{"compound": "Co7P4", "space_group": "P-6m2", "method": "PBEsol+DMFT", "largest lasting moment of a d shell in the paramagnet [μB]": 0.820, "largest instantaneous moment of a d shell [μB]": 1.537}
{"compound": "CoCuAl2", "space_group": "Fm-3m", "method": "PBEsol+DMFT", "largest lasting moment of a d shell in the paramagnet [μB]": 0.250, "largest instantaneous moment of a d shell [μB]": 1.316, "mass enhancement of the quasiparticles": 1.362}
{"compound": "triclinic MoVS3Se", "space_group": "#1", "system": "Ta substituting for Mo (Ta_Mo) (next to 4 S and 2 Se), 1/4 substitution", "method": "PBEsol+DMFT", "largest lasting moment of a d shell in the paramagnet [μB]": 0.490, "largest instantaneous moment of a d shell [μB]": 1.842}
{"compound": "Hf3Pd2Al3", "space_group": "P-62m", "method": "PBEsol+DMFT", "largest lasting moment of a d shell in the paramagnet [μB]": 0.022, "largest instantaneous moment of a d shell [μB]": 0.846, "mass enhancement of the quasiparticles": 1.006}
{"compound": "monoclinic Co3Pt4Ni2 intermetallic", "space_group": "#12", "method": "PBEsol+DMFT", "largest lasting moment of a d shell in the paramagnet [μB]": 1.520, "largest instantaneous moment of a d shell [μB]": 1.878, "mass enhancement of the quasiparticles": 3.072}
{"compound": "L12 Mn3Pt", "space_group": "#221", "system": "Sn substituting for Pt (SnPt), Sn doping level: 25%", "method": "PBEsol+DMFT", "largest lasting moment of a d shell in the paramagnet [μB]": 3.697, "largest instantaneous moment of a d shell [μB]": 3.821}
{"compound": "NbW3S4Te4", "space_group": "Pm", "method": "PBEsol+DMFT", "largest lasting moment of a d shell in the paramagnet [μB]": 0.109, "largest instantaneous moment of a d shell [μB]": 1.693}
{"compound": "V2Ni3", "space_group": "Cmcm", "system": "(001) surface, 6.1 Å film", "method": "PBEsol+DMFT", "largest lasting moment of a d shell in the paramagnet [μB]": 1.081, "largest instantaneous moment of a d shell [μB]": 2.251, "mass enhancement of the quasiparticles": 1.850}
{"compound": "tetragonal rubidium potassium manganese fluoride (Rb2KMnF6)", "space_group": "#87", "method": "PBEsol+DMFT", "largest lasting moment of a d shell in the paramagnet [μB]": 3.914, "largest instantaneous moment of a d shell [μB]": 3.963}
{"compound": "rhombohedral iridium nickel silver oxide (IrNi2AgO6)", "space_group": "#146", "method": "PBEsol+DMFT", "largest lasting moment of a d shell in the paramagnet [μB]": 1.589, "largest instantaneous moment of a d shell [μB]": 1.776}
{"compound": "orthorhombic tantalum niobium phosphide (TaNb7P8)", "space_group": "#35", "method": "PBEsol+DMFT", "largest lasting moment of a d shell in the paramagnet [μB]": 0.098, "largest instantaneous moment of a d shell [μB]": 1.718}
{"compound": "Fe5Ga3", "space_group": "Cmmm", "system": "Ru substituting for Fe (site 1 of 3), 5% Ru", "method": "PBEsol+DMFT", "largest lasting moment of a d shell in the paramagnet [μB]": 2.009, "largest instantaneous moment of a d shell [μB]": 2.416}
{"compound": "monoclinic vanadium aluminum oxide (VAlO3)", "space_group": "#11", "system": "(100) facet, 14.7 Å thick film", "method": "PBEsol+DMFT", "remark": "not the ground state", "largest lasting moment of a d shell in the paramagnet [μB]": 1.965, "largest instantaneous moment of a d shell [μB]": 2.197}
{"compound": "Ba2RuAlO6", "space_group": "Fm-3m", "method": "PBEsol+DMFT", "remark": "not the ground state", "largest lasting moment of a d shell in the paramagnet [μB]": 2.323, "largest instantaneous moment of a d shell [μB]": 2.647}
{"compound": "cubic manganese iridium silicide (Mn2IrSi)", "space_group": "#216", "system": "(110) facet, 4.1 Å thick film", "method": "PBEsol+DMFT", "largest lasting moment of a d shell in the paramagnet [μB]": 3.916, "largest instantaneous moment of a d shell [μB]": 4.007}
{"compound": "monoclinic titanium vanadium selenide (TiV2Se6)", "space_group": "#12", "system": "two-dimensional structure, layer count 2", "method": "PBEsol+DMFT", "largest lasting moment of a d shell in the paramagnet [μB]": 0.841, "largest instantaneous moment of a d shell [μB]": 1.981, "mass enhancement of the quasiparticles": 1.774}